DFT results

Co2Al3 in #164 by HSE06 → C33 312.6 GPa, C44 75.34 GPa, νH 0.272, vL (polycrystal) 7.306 km/s, isotropic aggregate VS 4.089 km/s, Debye temperature from elastic wave velocities 574.0 K
CaZnGa in #194 by HSE06 → C33 46.07 GPa, C44 35.36 GPa, νH 0.175, vL (polycrystal) 4.636 km/s, isotropic aggregate VS 2.909 km/s, Debye temperature from elastic wave velocities 341.5 K
Ti4MoIr3 in #139 by PBEsol → C33 402.9 GPa, C44 100.5 GPa, νH 0.342, vL (polycrystal) 5.334 km/s, isotropic aggregate VS 2.612 km/s, Debye temperature from elastic wave velocities 357.0 K
CaAs2S4 in #166 by rev-vdW-DF2 → C33 47.11 GPa, C44 24.19 GPa, νH 0.235
TiMoRu6 in #123 by PBEsol → C33 416.5 GPa, C44 179.7 GPa, νH 0.296, vL (polycrystal) 6.551 km/s, isotropic aggregate VS 3.528 km/s, Debye temperature from elastic wave velocities 488.7 K
SrAgLaIn in P4mm by PBEsol → C33 54.34 GPa, C44 25.70 GPa, intraband plasma frequency ωp (isotropic average) 3.048 eV, intraband plasma frequency ωp (E ∥ ab) 3.400 eV, c-axis Drude plasma frequency 2.182 eV, mean ρ0 × λ over crystal directions 19.07 10⁻¹⁶ Ω m²
CdSn2As2 in #166 by LDA → C33 87.98 GPa, C44 22.66 GPa, νH 0.302, vL (polycrystal) 3.716 km/s, isotropic aggregate VS 1.977 km/s, Debye temperature from elastic wave velocities 230.0 K
TiIrAgAl6 in P4mm by PBEsol → C33 172.2 GPa, C44 56.87 GPa, νH 0.284, vL (polycrystal) 5.749 km/s, isotropic aggregate VS 3.156 km/s, Debye temperature from elastic wave velocities 398.6 K
K5InO2S in P4/mmm by PBEsol → C33 52.48 GPa, C44 13.44 GPa, νH 0.250, vL (polycrystal) 4.029 km/s, isotropic aggregate VS 2.326 km/s, Debye temperature from elastic wave velocities 252.0 K
NbRuPtAl in I-4m2 by HSE06 → C33 400.5 GPa, C44 81.24 GPa, νH 0.341
Sc2O2ClBr in #99 by SOGGA → C33 12.97 GPa, C44 6.39 GPa, νH 0.222
CsAcS2 in P63/mmc by PBEsol → C33 57.66 GPa, C44 17.36 GPa, νH 0.279, vL (polycrystal) 3.457 km/s, isotropic aggregate VS 1.913 km/s, Debye temperature from elastic wave velocities 196.5 K
ZnIr2Sn2 in #164 by HSE06 → C33 303.5 GPa, C44 66.77 GPa, νH 0.336, vL (polycrystal) 4.380 km/s, isotropic aggregate VS 2.179 km/s, Debye temperature from elastic wave velocities 277.8 K
TaW3C2N2 in #156 by PBEsol → C33 862.2 GPa, C44 293.8 GPa, νH 0.240, vL (polycrystal) 6.700 km/s, isotropic aggregate VS 3.918 km/s, Debye temperature from elastic wave velocities 593.9 K
V2MoAl in #131 by PBEsol → C33 289.6 GPa, C44 46.28 GPa, νH 0.360, vL (polycrystal) 6.415 km/s, isotropic aggregate VS 3.004 km/s, Debye temperature from elastic wave velocities 418.3 K
CdLa2N2 in #139 by PBEsol → C33 131.6 GPa, C44 67.17 GPa, intraband plasma frequency ωp (isotropic average) 3.637 eV, intraband plasma frequency ωp (E ∥ ab) 2.932 eV, c-axis Drude plasma frequency 4.743 eV, mean ρ0 × λ over crystal directions 22.46 10⁻¹⁶ Ω m²